First-principles data

When Ti substituting for Y (next to 3 Ca, 12 Mg and 1 Y) in CaMg8Y3 (P3m1) (1 in 9) is calculated with r²SCAN (remark: doubtful), the net spin moment of the cell is 1.809 μB and the largest spin moment on one atom is 2.156 μB.
When the (11$\bar{2}$0) face of SrBaF$_2$ (R$\bar{3}$m) (8.8-Å-thick slab) is calculated with r²SCAN, the surface energy is 0.40 J/m².
We ran r²SCAN on a neutral Lu monovacancy in MoLuRa$_2$O$_6$ (Fm$\bar{3}$m) (40 atoms per supercell) and found that its mean outward shift of the defect site's first shell of neighbours is 0.130 Å and its largest shift of a host atom is 0.142 Å.
We ran r²SCAN on a neutral Zr monovacancy in Au$_6$TiZr (C2/m) (32-atom supercell, referenced to the pure elements) and found that its defect formation energy is 2.66 eV.
We ran PET-OMat-S (machine-learned potential) on LaIrAs2 (R-3m) and found that its energy of formation is -0.91 eV per atom.
We ran r²SCAN on BiInPd$_4$Mn$_2$ (C2/m) and found that its density of states within about 0.4 eV of the Fermi level is 0.375 states/eV per atom, its spin polarisation near the Fermi level is -13.12 % and its largest spin moment on one atom is 4.349 μB.
We ran PBEsol on the (001) face of Mo$_5$WTa$_6$ (Immm) (6.8-Å-thick slab) and found that its density of states within about 0.2 eV of the Fermi level is 1.079 states/eV per atom.
We ran r²SCAN on a neutral C interstitial in Ru5Pt7 (Cm) (36-atom cell, Pt-rich) and found that its defect formation energy is 1.66 eV.
When an In substitutional on Al in A15 AlMo$_3$ (Pm$\bar{3}$n) (1-in-8 replacement) is calculated with rVV10 (remark: doubtful: it includes the strain energy of another functional's geometry), the substitution energy is 1.81 eV.
We ran HSEsol on a neutral In monovacancy in InPt$_6$Nb (P4/mmm) (32 atoms per supercell) and found that its density of states within about 0.4 eV of the Fermi level is 0.380 states/eV per atom.
We ran r2SCAN+D3(BJ) on Cu substituting for Zn in Mg2SnZnO4 (Pmm2) (1 in 4) and found that its lattice constant a is 4.201 Å, its lattice constant b is 6.785 Å, its lattice constant c is 3.266 Å, its mean distance from the doped site to its 6 nearest neighbours is 2.132 Å and its change in volume per atom is -0.605 %.
When the (001) face of Ge$_2$Si$_5$ (C2/m) (H-terminated 17.6 Å slab) is calculated with r²SCAN, the theoretical band gap is 0.93 eV.